Ge<sub>3</sub>Si<sub>3</sub>N<sub>8</sub> in #174 by PBE → enthalpy of formation -0.55 eV per atom
AlIn<sub>4</sub>SbAs<sub>4</sub> in #8 by r²SCAN → enthalpy of formation -0.39 eV per atom
CdSiAs2 in Aem2 by r²SCAN → enthalpy of formation -0.15 eV per atom; vs measured: CdSiAs2 (I-42d): formation enthalpy -74.5 kJ/mol, or -0.193 eV/atom
AlGaP<sub>2</sub> in #156 by LDA (remark: doubtful: it includes the strain energy of another functional's geometry) → enthalpy of formation -0.50 eV per atom
NbVO<sub>4</sub> in #51 by PBE → enthalpy of formation -2.41 eV per atom
NbTaC<sub>2</sub> in #164 by PBE → enthalpy of formation -0.66 eV per atom
HgCd3S2Te2 in P3m1 by PET-OMat-S (machine-learned potential) → enthalpy of formation -0.42 eV per atom
SiGe<sub>2</sub> in #187 by AM05 → enthalpy of formation 0.03 eV per atom